Simulation summary

Compound; Space group; Theory; Magnetic moment [μ_B/atom]
FeO; P6_3/mmc; DFT (LDA); 1.99
CoPd5; C2/m; r²SCAN+SOC; 0.64